orthorhombic magnesium indate (space group Imma)
functional: r²SCAN
u_rms(O) along a at 298 K: 0.078 Å
rms vibrational amplitude of O in the b direction at 298 K: 0.076 Å
O c-axis RMS displacement at 298 K: 0.076 Å

orthorhombic ScCuSrSe2S (space group Cmcm)
functional: r²SCAN
u_rms(Sc) along a at 298 K: 0.085 Å
rms vibrational amplitude of Sc in the b direction at 298 K: 0.093 Å
Sc c-axis RMS displacement at 298 K: 0.088 Å
u_rms(Se) along a at 298 K: 0.087 Å
rms vibrational amplitude of Se in the b direction at 298 K: 0.086 Å
Se c-axis RMS displacement at 298 K: 0.089 Å

SrVO3Cl (space group Pnma)
functional: r²SCAN
u_rms(O) along a at 298 K: 0.109 Å
rms vibrational amplitude of O in the b direction at 298 K: 0.101 Å
O c-axis RMS displacement at 298 K: 0.105 Å
u_rms(Cl) along a at 298 K: 0.106 Å
rms vibrational amplitude of Cl in the b direction at 298 K: 0.100 Å
Cl c-axis RMS displacement at 298 K: 0.131 Å

orthorhombic Tb2BaS4 (space group Pnma)
functional: r2SCAN+rVV10
u_rms(Ba) along a at 298 K: 0.094 Å
rms vibrational amplitude of Ba in the b direction at 298 K: 0.086 Å
Ba c-axis RMS displacement at 298 K: 0.096 Å
u_rms(Tb) along a at 298 K: 0.090 Å
rms vibrational amplitude of Tb in the b direction at 298 K: 0.079 Å
Tb c-axis RMS displacement at 298 K: 0.085 Å